Compound & System & Theory & Remark & C_Q (e²qQ/h) of ¹⁷O [MHz] & Electric-field-gradient (EFG) asymmetry η \\
\hline
InGaZnO4 with an amorphous structure & O atom (bonded to 2 In and 2 Ga at 1.82 to 2.61 Å), defect-free, quenched sample 7 & r²SCAN & such values missed their lab check; a learned potential made the glass & 3.33 & 0.27 \\